First-principles data

[PBEsol] Sc2SeTe2, isolated sheet (remark: doubtful): valence band maximum below the vacuum level = 5.3 eV
[HSE06] (100)-oriented ZrO2 surface (P4_2/nmc), film thickness 5.4 Å: valence band maximum below the vacuum level = 5.9 eV
[HSEsol] (010)-oriented In2ScAlN4 surface (Cm), film thickness 5.2 Å: valence band maximum below the vacuum level = 5.3 eV
[LDA] MnBi2Te4, isolated sheet: valence band maximum below the vacuum level = 5.0 eV